DFT results

MnRh4NiGa2 (space group P4/mmm)
functional: r2SCAN meta-GGA
near-Fermi-level density of states (DOS, window half-width ≈ 0.4 eV): 0.459 states/eV per atom
spin polarization P close to the Fermi level: -30.31 %
maximum local spin moment: 3.945 μB

Hf<sub>2</sub>TiVN<sub>4</sub> (space group R-3m), substitutional oxygen impurity at the nitrogen site (next to 3 Hf and 3 V), 25% O
functional: vdW-DF2
near-Fermi-level density of states (DOS, window half-width ≈ 0.4 eV): 0.493 states/eV per atom
spin polarization P close to the Fermi level: 18.17 %
net μ<sub>spin</sub> per cell: 1.276 μB
maximum local spin moment: 1.220 μB

Mg<sub>3</sub>IrZn<sub>8</sub> (space group Cm), neutral vacant zinc site (site 3 of 4), 36-atom cell
functional: DFT-LDA
remark: doubtful: a label or description may not fit the structure that was computed
near-Fermi-level density of states (DOS, window half-width ≈ 0.4 eV): 0.245 states/eV per atom

LaAg<sub>4</sub>Zn (space group F-43m), substitutional lithium impurity at the silver site, 1 in 16
functional: HSE06 hybrid DFT
near-Fermi-level density of states (DOS, window half-width ≈ 0.4 eV): 0.384 states/eV per atom